Computed values

formula; space group; system; theory; height of the DD-RSH-CAM conduction band edge above the water reduction level at pH 7 [eV]; VBM depth below the O₂/H₂O level at pH 7 (DD-RSH-CAM) [eV]; lower of the DD-RSH-CAM driving forces for HER and OER at pH 7 [eV]
rhombohedral CaCdIn(OH)S3; R-3m, No. 166; (0001) surface, against: water; band alignment in DD-RSH-CAM (as a correction to r2SCAN+rVV10); -1.05; 2.42; -1.05